Crystal & System & Functional & Remark & 0 K thermochemical threshold energy [eV] \\
\hline
gas-phase reaction e + LaCl₂(NCO) → LaCl(NCO) + Cl⁺ + 2e & - & CCSD(T)//ωB97X-D3(BJ) & not checked against measurements & 18.19 \\
the gas-phase dissociative ionization e⁻ + PtMe(cod) → Pt(cod) + CH3⁺ + 2 e⁻ & cod: 1,5-cyclooctadiene & r²SCAN-D4//ωB97X-D3(BJ) & not checked against measurements & 12.89 \\
electron-attachment-induced NH₃ loss from gas-phase GaH₂(NH₃) giving GaH₂⁻ & - & ωB97M-V//ωB97X-D3(BJ) & not checked against measurements & -0.52 \\
electron-attachment-induced CF₂ loss from gas-phase C₂F₃Cl giving CFCl⁻ & parent molecule: chlorotrifluoroethylene & r²SCAN-D4//ωB97X-D3(BJ) & not checked against measurements & 2.48 \\
gas-phase electron-impact dissociative ionization e + RhH(OAc)₂ → Rh(OAc)₂⁺ + H + 2e & - & B2GP-PLYP-D3(BJ)//ωB97X-D3(BJ) & not checked against measurements; a ground state's spin is unsure & 11.09 \\
gas-phase dissociative electron attachment e⁻ + SiCl2(OiPr) → SiCl(OiPr)⁻ + Cl & - & PBE0-D3(BJ)//ωB97X-D3(BJ) & not checked against measurements & 2.31 \\
the gas-phase dissociative ionization e⁻ + CoH(CO) → CoH⁺ + CO + 2 e⁻ & - & r²SCAN-D4//ωB97X-D3(BJ) & not checked against measurements & 10.14 \\
dissociative electron attachment to gas-phase CHClBrI yielding H⁻ and CClBrI & - & PBE0-D3(BJ)//ωB97X-D3(BJ) & not checked against measurements & 3.15 \\
gas-phase electron-impact dissociative ionization e + RuO₂I₂ → RuOI₂⁺ + O + 2e & - & B2GP-PLYP-D3(BJ)//ωB97X-D3(BJ) & not checked against measurements & 13.13 \\
dissociative ionization of gaseous Zn(NH₂) by electron impact yielding Zn⁺ + NH₂ + 2 e⁻ & - & PBE0-D3(BJ)//ωB97X-D3(BJ) & not checked against measurements & 10.35 \\
ion-pair dissociation of gaseous BeBr into Be⁺ and Br⁻ by electron impact & - & PBE0-D3(BJ)//ωB97X-D3(BJ) & not checked against measurements & 9.14 \\
gas-phase reaction e + AlH₂Cl → AlHCl + H⁺ + 2e & - & ωB97M-V//ωB97X-D3(BJ) & not checked against measurements & 17.06 \\
electron-impact ion-pair formation from gas-phase TeCl(NCO) giving Te(NCO)⁺ and Cl⁻ & - & CCSD(T)//ωB97X-D3(BJ) & not checked against measurements & 7.75 \\
gas-phase dissociative ionization e⁻ + P(vinyl)2 → P(vinyl) + C2H3⁺ + 2 e⁻ & - & CCSD(T)//ωB97X-D3(BJ) & not checked against measurements & 11.74 \\
electron-induced fragmentation of gas-phase InI into I⁺, a neutral indium atom and 2 outgoing electrons & - & CCSD(T)//ωB97X-D3(BJ) & not checked against measurements & 13.39 \\
gas-phase dissociative electron attachment e⁻ + BCl2(OPh) → BCl(OPh) + Cl⁻ & - & PBE0-D3(BJ)//ωB97X-D3(BJ) & not checked against measurements & 1.54 \\
gas-phase dissociative electron attachment e⁻ + Hf(CH2Ph)Cl3 → Hf(CH2Ph)Cl2⁻ (rearranged) + Cl & - & r²SCAN-D4//ωB97X-D3(BJ) & not checked against measurements & 3.53 \\
the gas-phase dissociative electron attachment e⁻ + n-C3F7 → CF3CF2CF⁻ + F & parent molecule: heptafluoropropyl radical & B2GP-PLYP-D3(BJ)//ωB97X-D3(BJ) & not checked against measurements & 2.75 \\
gas-phase ion-pair formation e⁻ + WOCl4(NHMe2) → WOCl3(NHMe2)⁺ + Cl⁻ + e⁻ & - & r²SCAN-D4//ωB97X-D3(BJ) & not checked against measurements & 6.35 \\
gas-phase reaction e + Si(CF₃)₂ → Si(CF₃)⁺ + CF₃⁻ + e (ion-pair formation, rearranged cation) & - & PBE0-D3(BJ)//ωB97X-D3(BJ) & not checked against measurements & 8.06 \\
dissociative electron attachment to gas-phase MgFCl yielding F⁻ and MgCl & - & CCSD(T)//ωB97X-D3(BJ) & not checked against measurements & 2.70 \\
gas-phase DEA reaction MoHCl₂ + e⁻ → MoCl₂⁻ + H & - & PBE0-D3(BJ)//ωB97X-D3(BJ) & not checked against measurements & 0.00 \\
the gas-phase dissociative electron attachment e⁻ + InMe2(NMe3) → InMe(NMe3) + CH3⁻ & - & B2GP-PLYP-D3(BJ)//ωB97X-D3(BJ) & not checked against measurements & 1.24 \\
gas-phase reaction e + SnCl₂I → SnClI + Cl⁺ + 2e & - & r²SCAN-D4//ωB97X-D3(BJ) & not checked against measurements & 15.19 \\
electron-induced fragmentation of gas-phase FeCl into Cl⁺, a neutral iron atom and 2 outgoing electrons & - & PBE0-D3(BJ)//ωB97X-D3(BJ) & not checked against measurements; a ground state's spin is unsure & 16.66 \\
gas-phase dissociative electron attachment e⁻ + tBuNH2 → CH3C(CH2)(CH3)NH2 + H⁻ & parent molecule: tert-butylamine & PBE0-D3(BJ)//ωB97X-D3(BJ) & not checked against measurements & 3.57 \\
electron-attachment-induced CO loss from gas-phase Fe(CO)₂(NO)₂ giving Fe(CO)(NO)₂⁻ & - & r²SCAN-D4//ωB97X-D3(BJ) & not checked against measurements & -0.01 \\
gas-phase dissociative electron attachment e⁻ + AlH3(PMe3) → AlH2(PMe3)⁻ + H & - & r²SCAN-D4//ωB97X-D3(BJ) & not checked against measurements & 2.97 \\
gas-phase dissociative ionization e⁻ + MoCp(OMe) → MoCp⁺ + OCH3 + 2 e⁻ & - & PBE0-D3(BJ)//ωB97X-D3(BJ) & not checked against measurements & 10.52 \\
gas-phase dissociative electron attachment e⁻ + W(SiMe3)F5 → WF5⁻ + SiMe3 & - & r²SCAN-D4//ωB97X-D3(BJ) & not checked against measurements & -0.10 \\
the gas-phase dissociative electron attachment e⁻ + GeMe3(NEt2) → GeMe2(NEt2) + CH3⁻ & - & ωB97M-V//ωB97X-D3(BJ) & not checked against measurements & 3.23 \\
gas-phase ion-pair formation e⁻ + TaCl4(StBu) → TaCl4⁻ + StBu⁺ (rearranged) + e⁻ & - & PBE0-D3(BJ)//ωB97X-D3(BJ) & not checked against measurements; a ground state's spin is unsure & 7.25 \\